Calculated properties

SiCl₃N(CH₃)₂* dissociation to SiCl₂N(CH₃)₂* and Cl* on NiSi(010) with mixed Ni/Si termination (indexed with b < a < c) by RPBE//rev-vdW-DF2 (remark: the reactant is unbound in this method, so this means little) → energy barrier for the surface reaction from the adsorbed initial state 0.72 eV
Al in Fm-3m, interstitial B at the coherent twin boundary on (111) by r2SCAN (VASP) → QTAIM charge of B at the energetically most favorable site in the fault -3.6 e, minimum B–Al separation for the most stable site within the fault 2.107 Å, Bader charge of B far from the fault -3.6 e, shortest B–Al bond length far from the fault 2.121 Å, relaxation volume Ω_rel in the bulk-like region distant from the fault 10.4 Å3
surface reaction CH₃CH₂I(ads) → CH₂CH₂I(ads) + H(ads) on Cp-covered Ru(0001) (1.9 Cp nm⁻²), cell cross-section 1.59 nm^2 by harmonic transition-state theory on rev-vdW-DF2 (remark: this method missed its lab check on clean surfaces' barriers; the saddle is mainly another motion than the bond's breaking; may be too fast, as any rise to the separated fragments isn't counted; a reactant or product has no intact minimum; further bonds break past the saddle) → log10 of the forward rate coefficient in s⁻¹ at 200 °C 12.3, log10 of the forward rate coefficient in s⁻¹ at 300 °C 12.5, log10 of the forward rate coefficient in s⁻¹ at 400 °C 12.6
2H-AlN, Na-for-Al substitution, charge +2, spin 1, about C3v symmetry, nucleus: N with 3 Al at 1.89 to 1.92 Å and 1 Na at 2.21 Å, with the most spin, mean of 3 alike by r2SCAN on HSE06 geometries (remark: the ground state is unsure; may be spin-contaminated) → quadrupolar coupling constant C_Q for nitrogen-14 5.34 MHz, spin-up minus spin-down electron count in the atom's Voronoi cell 0.735 electrons